First-principles data

We ran transition-state theory on ωB97M-V//r2SCAN+rVV10 on tetraisopropoxohafnium adsorbed on a full inhibitor layer of (dimethylamino)trimethylsilane (bound by SiMe3(NMe2) + H* → SiC3H9* + C2H7N; 2.5 per nm²), less one molecule per cell, on amorphous HfO₂ film surface with an areal OH density of 6.7/nm² (cell footprint 1.19 nm², gas pressure set to 10 Pa) (remark: not checked against measurements; one patch of a glass that a learned potential made; with estimated vibrations) and found that its lg θeq for molecular adsorption at 250 °C, with no reactions considered is -3.6.